Simulation summary

| Crystal | System | Functional | Remark | Final-state energy with products adsorbed, relative to reactants at infinite separation [eV] |
|---|---|---|---|---|
| clean Mo(110) | reaction HexSH → C6H13S* + H* (by S-H scission; HexSH = hexanethiol), simulation cell cross-section 1.12 nm² | rev-vdW-DF2//r²SCAN+rVV10 | not checked against measurements | -3.65 |
| clean Ru(0001) | reaction MoCl5 → MoCl4* + Cl* at a full inhibitor layer of butanal (bound by butanal → C4H7O* + ½ H2; 3.8 per nm²), simulation cell cross-section 1.57 nm² | rev-vdW-DF2//r²SCAN+rVV10 | not checked against measurements; the inhibitors move aside, over an unknown barrier | -1.91 |